DFT results

r²SCAN run on Al2S3 in C2/m, no. 12, neutral antisite aluminum on the sulfur sublattice (site 3 of 3), periodic cell with 60 atoms finished: mean outward shift of the defect site's first shell of neighbours = 0.030 Å, largest shift of a host atom = 0.443 Å
GGA-PBEsol run on Ga2Al5PAs6 in Cm, no. 8, neutral antisite phosphorus on the gallium sublattice (next to 4 As), periodic cell with 28 atoms finished: mean outward shift of the defect site's first shell of neighbours = 0.050 Å, largest shift of a host atom = 0.074 Å
r²SCAN run on TaW2Mo4 in I4mm, no. 107, neutral antisite tungsten on the tantalum sublattice, periodic cell with 35 atoms finished: mean outward shift of the defect site's first shell of neighbours = -0.020 Å, largest shift of a host atom = 0.021 Å
r²SCAN run on Ba4In2O in P21/m, neutral In-on-Ba antisite (site 1 of 3), 28-atom cell finished: mean outward shift of the defect site's first shell of neighbours = -0.069 Å, largest shift of a host atom = 0.611 Å